Crystal & System & Functional & Remark & Result \\
\hline
clean θ-TaN(0001) slab terminated in Ta & ordered monolayer of the amine C8H19N (R-NH2 → RNH2*, R = octyl), molecular coverage 5.38 nm⁻², 2 per periodic cell & rev-vdW-DF2 & this kind of calculation missed its lab check; such changes were mostly too negative & work function difference (coated minus uncoated) -3.13 eV \\
clean (-111) surface of monoclinic ZrO2 & ordered monolayer of the carboxylic acid C12H22O2 (R-COOH → RCOO* + H*, R = undec-10-enyl, H* on a surface anion), molecular coverage 4.51 nm⁻², 2 per periodic cell & optB88-vdW on rev-vdW-DF2 geometries & this kind of calculation missed its lab check; such changes were mostly too negative & vacuum level shift ΔE_vac on coating, excluding band bending -1.01 eV \\
clean Nb(110) & ordered monolayer of the carboxylic acid C11H5F17O2 (R-COOH → RCOO* + ½ H2, R = 1H,1H,2H,2H-perfluorodecyl), molecular coverage 3.26 nm⁻², 1 per periodic cell & optB88-vdW on rev-vdW-DF2 geometries & this kind of calculation missed its lab check; such changes were mostly too negative; noisy by about 0.05 eV; a carboxylate has bent over, and binds through its carbon too & work function difference (coated minus uncoated) 0.76 eV \\
bare monoclinic HfO2(001) & ordered monolayer of the phosphonic acid C6H6F9O3P (R-PO(OH)2 → RPO3H* + H*, R = 1H,1H,2H,2H-perfluorohexyl, H* on a surface anion), 2.53 molecules per nm², 2 per cell & rev-vdW-DF2 & this kind of calculation missed its lab check; such changes were mostly too negative; the surface may rebuild to a lower form; protons moved, so the layer isn't quite the equation's product; includes a rearrangement of the surface & vacuum level shift ΔE_vac on coating, excluding band bending -1.11 eV \\